Computed values

amorphous Al2O3 with 7.2 F/nm², reaction Al* + F* + Si(CH3)3(OCH3)(g) → Al(OCH3)* + SiF(CH3)3(g) at a top Al atom (originally bonded to 2 O and 2 F), lateral cell area of 1.11 nm² by RPBE//r2SCAN+rVV10 (remark: not checked against measurements; one patch of a glass that a learned potential made; the surface is metastable, as it has a lower form) => energy of reaction for ligand uptake 0.09 eV
α-AlF3(11-20), reaction Al* + F* + Sn(acac)2(g) → Al(acac)* + SnF(acac)(g) at a top Al atom (originally bonded to 5 F), 1.39 nm² cell by rev-vdW-DF2//r2SCAN+rVV10 (remark: not checked against measurements) => energy of reaction for ligand uptake -1.57 eV